Simulation summary

r²SCAN+rVV10//rev-vdW-DF2 gives the bond-breaking step IrF6* → IrF5* + F* on fluorine-precovered iridium (211), 11.0 F nm⁻² (in-plane cell area 1.09 nm²) (remark: the same calculation in rev-vdW-DF2 missed its lab check on clean surfaces' barriers; the barrier may be too high, as the path starts above the reactants' lowest state; the layer rearranges into a higher form than its reference, and a lower one may exist; a lower path, on which other bonds change too, may exist; it binds differently on the clean surface) an energy of the transition state less that on the clean surface, both relative to the gas of 3.23 eV.
RPBE//rev-vdW-DF2 gives the decomposition of surface-bound MoOCl4 to surface-bound MoCl4 and O on Mo(110) with 5.3 coadsorbed CO per nm² (in-plane cell area 1.12 nm²) (remark: the saddle has no imaginary mode on a rigid slab; the layer rearranges into a higher form than its reference, and a lower one may exist; further bonds break past the saddle; the top lies below the separated reactants or products) an energy of the transition state less that on the clean surface, both relative to the gas of 0.75 eV.
rev-vdW-DF2 predicts that the reaction Ru(cymene)(chd)* + O* → Ru(cymene)* + cyclo[CH(O)CH2CH2CHCHCH]* on Ru(10-15) precovered with 5.9 O per nm² (1.69 nm² cell, chd: 1,3-cyclohexadiene, cymene: p-cymene) (remark: this method missed its lab check on clean surfaces' barriers; the barrier may be far too high, as the path may not begin at the reactant's lowest pose; the layer rearranges into a higher form than its reference, and a lower one may exist; the search may have missed a lower arrangement of the layer; a lower path, on which other bonds change too, may exist; the clean surface was searched harder than the layer; an earlier saddle may be higher; the clean surface's cell may differ in width; the clean surface's value is doubtful) has an energy of the transition state less that on the clean surface, both relative to the gas of 3.83 eV.
RPBE//rev-vdW-DF2 gives the surface reaction N2O* → NO* + N* over Rh(111) at a Me-amd coverage of 2.5 per nm² (1.57 nm² cell, Me-amd: N,N'-dimethylacetamidinate) (remark: the clean surface's cell may differ in width) an energy of the transition state less that on the clean surface, both relative to the gas of -0.03 eV.